{"compound": "cubic RuSi", "space_group": "Pm3̄m", "system": "potassium diffusion by exchange with a vacancy, substitutional on the Ru site, paired with V_Ru", "method": "PBEsol on r2SCAN geometries", "remark": "the same calculation in r2SCAN missed its lab check; may not be converged with the cell's size; an upper bound", "Q at fixed vacancy concentration [eV]": 2.99}
{"compound": "Ta", "space_group": "Im-3m", "system": "interstitial He, in the lowest form on its migration path", "method": "GGA-PBEsol", "remark": "this method missed its lab check", "minimum principal component of the elastic dipole tensor (positive = expansive) [eV]": 6.7, "intermediate eigenvalue of the elastic dipole tensor (positive for lattice expansion) [eV]": 6.7, "largest principal value of the elastic dipole tensor (positive for lattice expansion) [eV]": 8.0}
{"compound": "amorphous Ga-Zn-O with Ga:Zn = 2:1", "system": "O atom (bonded to 1 Ga and 2 Zn at 1.82 to 1.98 Å), quenched structure 3, no defects", "method": "LAK on r2SCAN geometries", "remark": "such values missed their lab check; a learned potential made the glass", "¹⁷O QCC (C_Q) [MHz]": 4.47}
{"compound": "a regular Zr-O bond near the interface of orthorhombic Hf0.5Zr0.5O2(100) on amorphous SiO2", "system": "0.6 Å into the orthorhombic Hf0.5Zr0.5O2 from interface 1, total charge 0, reaction: Zr-O + H2O → Zr-OH + H-O", "method": "HSE", "remark": "one path at one site in one model; a route with other bond changes is lower; not checked against measurements", "E_a (forward) [eV]": 0.27, "reverse activation energy [eV]": 0.68}
{"compound": "gaseous HCOOH", "system": "name: formic acid", "method": "G0W0@ωB97X-D3(BJ)//ωB97X-D3(BJ)", "remark": "not checked against measurements", "binding energy of the occupied level numbered 7 from the HOMO, degenerate sets counted once [eV]": 22.5, "binding energy of the occupied level numbered 8 from the HOMO, degenerate sets counted once [eV]": 32.3, "binding energy of the occupied level numbered 9 from the HOMO, degenerate sets counted once [eV]": 34.8}
{"compound": "elementary step RhCl(CO)₂* → RhCl(CO)* + CO* over Rh(111) in the presence of 5.0 preadsorbed C₂H₅ species per nm²", "system": "1.01 nm² of surface per periodic cell", "method": "harmonic transition-state theory on RPBE//rev-vdW-DF2", "remark": "the saddle has no imaginary mode on a rigid slab; may be too fast, as any rise to the separated fragments isn't counted", "log10 of the unblocked reaction probability per gas-surface encounter at 300 °C (no blocking by the layer)": -7.9}
{"compound": "the gas-phase ion-pair formation e⁻ + SiI(NMe2) → SiI⁻ + NMe2⁺ (rearranged) + e⁻", "method": "r2SCAN-D4//ωB97X-D3(BJ)", "remark": "not checked against measurements", "thermochemical threshold E_th(0 K) [eV]": 8.03}
{"compound": "amorphous In-Zn oxide (In:Zn = 5:1)", "system": "O atom (bonded to 4 In at 2.06 to 2.32 Å), defect-free, quenched sample 4", "method": "LAK on r2SCAN geometries", "remark": "such values missed their lab check; a learned potential made the glass", "¹⁷O QCC (C_Q) [MHz]": -1.80}